Simulation summary

When a C atom (bonded to 2 H and 2 C; one of 2 alike) of intact adsorbed (benzene)(1,3-cyclohexadiene)ruthenium on Ru(0001), with a quarter layer of O in hcp hollows (2×2) (coverage 0.99 per nm²) is calculated with r²SCAN+rVV10 (remark: partly dissociated, with a bond stretched by over 18%; at best metastable, as a reacted form is lower), the height h above the top non-H atom of the adsorbate-free slab is 3.8 Å. We ran HSE06 on r²SCAN+rVV10 geometries on the polar Pca2₁ phase of ZrO₂ with 3.12 cat.% Mg and 3.12 cat.% W (stress-free, one quasi-random Zr30MgWO64 cell, lowest unconstrained path found for polarization reversal in 32 formula units) (remark: not checked against measurements) and found that its ferroelectric switching barrier is 17.8 meV per formula unit. We ran DFT (r2SCAN) on polar orthorhombic (Pca21) ZrO₂ with Sn on 6.25% of the cation sites ((001) film at 0% biaxial strain, one quasi-random Zr30Sn2O64 cell, lowest unconstrained path found for polarization reversal in 32 formula units) (remark: not checked against measurements) and found that its ferroelectric switching barrier is 33.0 meV per formula unit. We ran optB88-vdW on rev-vdW-DF2 geometries on an ordered monolayer of the alkene C6H12 (Ge-H* + R-CH=CH2 → Ge-CH2CH2R*, R = butyl) on H–Ge(111) (one H on each surface Ge) (4.81 molecules per nm², 2 per cell) (remark: not checked against measurements) and found that its ΔE_rxn per molecule (vs uncoated surface + gas, negative if favourable) is -1.77 eV. When a C atom (bonded to O and W; one of 3 alike) of intact adsorbed W(CO)6 on bare β-Si3N4(0001) (coverage 0.67 per nm²) is calculated with PBEsol ΔSCF on r²SCAN+rVV10 geometries (remark: its lab check passed, but had no case like this; the surface is metastable, as it has a lower form), the binding energy Eb of the carbon 1s level with respect to the vacuum level of the surface without adsorbates (calibrated to one measured line) is 290.30 eV. When α-cristobalite SiO₂(101) in reconstructed form, with surface NH₂, after F substitution of 2.5 NH₂ per nm² (1.63 nm² cell) is calculated with r²SCAN+rVV10 (remark: the surface is metastable, as it has a lower form), the mean QTAIM (Bader) atomic charge of added F bonded to 1 Si is -0.87 e and the r(F-Si), average bond length for added F atoms bonded to 1 Si is 1.580 Å. We ran DD-RSH-CAM on Pb_Al in MgAl₂O₄ spinel (remark: spin-orbit coupling matters here, and is left out; the host's gap may be too wide; this method missed its lab check) and found that its E(+1/−1) - E_VBM is 5.59 eV and its E_CBM - E(+1/−1) is 3.65 eV. We ran PBE0-D3(BJ)//ωB97X-D3(BJ) on the gas-phase protolysis RuCp2 + HBr → RuCpBr + CpH (remark: the same calculation in ωB97M-V missed its lab check on transition metals' reaction enthalpies) and found that its enthalpy of reaction at 298 K is 178.1 kJ mol⁻¹. We ran optB88-vdW//rev-vdW-DF2 on the reaction Ru(Me-amd)2* → Ru(CH3NC(CH3)NCH2)(Me-amd)* + H* on Al/Ru-terminated RuAl(110) (Me-amd: N,N'-dimethylacetamidinate) (remark: this method puts whole depositions too far uphill) and found that its reaction energy E_rxn, non-interacting separate adsorbates is -0.20 eV. When a 5-atom Nb cluster on Cu(100) (lowest heaped or upright form) is calculated with r²SCAN+rVV10, the r_min(Nb-Nb) within the cluster is 2.47 Å, the shortest bond length to surface Cu is 2.60 Å, the total Bader charge of the cluster is 1.63 e, the net Hirshfeld spin moment of the cluster is 0.0 μB and the E_adh (vs. isolated cluster at its as-adsorbed geometry, positive if bound) is 10.86 eV. When the ZrSSe-on-ZrS₂ bilayer, with the ZrSSe layer ordered Se-Zr-S upward, going from AbC AcB to AbC BaC stacking by sliding (sites lettered from the bottom, anions in capitals, strained to a common lattice) is calculated with rev-vdW-DF2 (remark: not checked against measurements; sensitive to the choice of valence shells), the layer–layer binding energy per unit area, AbC AcB stacked is 18.51 meV Å⁻², the Eb for sliding out of AbC AcB stacking is 14.05 meV per unit cell, the area-normalised sliding barrier from the AbC AcB stacking is 1.195 meV Å⁻², the Eb for sliding out of AbC BaC stacking is 10.82 meV per unit cell and the τ_max for interlayer sliding out of AbC AcB stacking is 269 MPa. When Al_Si at the (114)[11̄0] symmetric tilt grain boundary in C11b WSi₂ (one solute atom per 0.82 nm²) is calculated with DFT (PBEsol) (remark: not checked against measurements), the E_seg,min (from a substitutional site in bulk WSi₂, negative if bound) is 0.06 eV. When the ligand transfer F* + Si(CH3)3(OCH3) → OCH3* + SiF(CH3)3, which hands OCH3 to a top Al atom (originally bonded to 3 O and 3 F) on α-Al₂O₃(0001) slab with a fluorinated surface holding 15.3 F per nm² (1.37 nm² cell) is calculated with HSE06-D3(BJ)//r²SCAN+rVV10 (remark: r2SCAN+rVV10 missed its lab check on barriers; a surface atom is also pulled from its site; the product has a lower form), the effective barrier including desorption, defined as the largest rise from any state to a later state is 2.96 eV. We ran CCSD(T) with measured sublimation enthalpies on the reaction WH2Cp2(g) + 4/3 (CH3)2NNH2(g) → W(s) + 2 cyclo[CH2CH2CH2CHCH](g) + 4/3 CH3NCH2(g) + 2/3 N2(g) and found that its reaction enthalpy ΔH at T = 298 K is -2.15 eV. We ran RPBE//rev-vdW-DF2 on MoOCl₄* + SiI₃* → MoOCl₃* + SiClI₃* on the Mo/Si-terminated tetragonal MoSi₂(110) surface (remark: close to its periodic image, so may depend on the cell's size) and found that its Ea relative to separately adsorbed reactants is 1.29 eV. When an O vacancy near the interface of SiO₂ on the polar faces of GaN (6.1 Å into the amorphous SiO2 from interface 1, the Ga face, (0001), of GaN against SiO2, total charge 0, reaction: Si-Si + a free H atom → Si• + H-Si, or a bridge of H) is calculated with RPBE (remark: one path at one site in one model; a doubtful saddle; no saddle lies above both ends; not checked against measurements), the ETS − E(neutral site) − E(free H atom) is 0.19 eV. We ran DFT (LDA) on wurtzite ZnO with Li on 4.17% of the cation sites and compensating vacancies on 2.08% of the O sites (stress-free, one quasi-random Zn46Li2O47 cell) (remark: not checked against measurements) and found that its longitudinal sound velocity v33^D is 6.37 km s⁻¹. When gaseous GeF2Cl2 (name: dichlorodifluorogermane) is calculated with G0W0@ωB97X-D3(BJ)//ωB97X-D3(BJ), the binding energy of occupied level 1 counted down from the HOMO, degenerate levels counted once is 13.0 eV, the binding energy of occupied level 2 counted down from the HOMO, degenerate levels counted once is 13.4 eV, the binding energy of occupied level 3 counted down from the HOMO, degenerate levels counted once is 13.6 eV, the binding energy of occupied level 4 counted down from the HOMO, degenerate levels counted once is 14.5 eV, the binding energy of occupied level 5 counted down from the HOMO, degenerate levels counted once is 15.5 eV and the binding energy of occupied level 6 counted down from the HOMO, degenerate levels counted once is 15.7 eV. When gaseous AlI2 (name: aluminium diiodide) is calculated with binary-encounter-Bethe (BEB) theory on G0W0 levels//ωB97X-D3(BJ) (remark: not checked against measurements), the Maxwellian electron-impact ionization rate coefficient at Te = 2 eV is 9.6e-16 m³/s, the Maxwellian electron-impact ionization rate coefficient at Te = 3 eV is 6.5e-15 m³/s, the Maxwellian electron-impact ionization rate coefficient at Te = 5 eV is 3.4e-14 m³/s and the Maxwellian electron-impact ionization rate coefficient at Te = 10 eV is 1.4e-13 m³/s. We ran r²SCAN+rVV10 on a single adatom of W on the Ta(110) substrate capped with one pseudomorphic Mo layer (remark: the added element's arrangement is assumed) and found that its nearest-neighbor Mo distance at the saddle point of the minimum-barrier hop is 2.33 Å, its vertical distance above the clean surface's outermost atom at the saddle of the minimum-barrier hop is 1.76 Å, its Bader charge in the transition state (TS) of the easiest hop is -0.22 e and its adatom spin moment magnitude (Hirshfeld) at the lowest-barrier hopping saddle point is 0.00 μB. When adsorbed CHCHCHCHCCHCH → adsorbed CHCHCCHCCHCH + adsorbed H on η2-CuAl(001) with Al/Cu termination, lattice axes labelled so that b < c < a is calculated with rev-vdW-DF2, the length of the breaking C-H bond in the transition state is 1.60 Å, the TS imaginary mode frequency with a frozen slab (absolute value) is 895 cm⁻¹, the net adsorbate charge at the transition state from Bader analysis is -3.23 e and the ΔE_ZPE‡ for the forward reaction is -0.20 eV. When polar orthorhombic (Pca21) HfO2 with Ca on 6.25% of the cation sites and compensating vacancies on 3.12% of the O sites ((001) film at -2% biaxial strain, one quasi-random Hf30Ca2O62 cell, uniform polarization reversal with oxygen crossing the cation planes, through Pbcm) is calculated with DFT (r2SCAN) (remark: the same calculation in r2SCAN+rVV10 missed its lab check; real films switch at far lower fields), the intrinsic coercive field from max. dE/dP along the path, forward switching is 21.9 MV/cm and the theoretical intrinsic coercivity from the steepest slope of the polarization-reversal path, backward is 22.0 MV/cm. When a nearest-neighbor Zn_Ga–V_As pair in zinc-blende GaAs [F4̄3m] (in its lowest form at each charge) is calculated with DD-r²SCAN, the P_min (q = 0), lowest principal value of the elastic dipole tensor Pij (P > 0 for expansion) is -11.2 eV, the intermediate eigenvalue of the elastic dipole tensor in charge state 0 (positive for lattice expansion) is -2.1 eV and the highest principal component of the elastic dipole tensor, P_max (charge state 0, positive for expansion of the host) is -0.7 eV. We ran r²SCAN ΔSCF on r²SCAN+rVV10 geometries on a Cl atom (bonded to Cl, and to Ga of the surface) of intact adsorbed Cl2 on clean GaN(101̄0) (coverage 1.01 per nm²) (remark: its lab check passed, but had no case like this; at best metastable, as a reacted form is lower; less sure, as electrons probably drifted into a level that the hole pulls down) and found that its binding energy Eb of the chlorine 2p3/2 level with respect to the vacuum level of the surface without adsorbates (calibrated to one measured line) is 204.71 eV.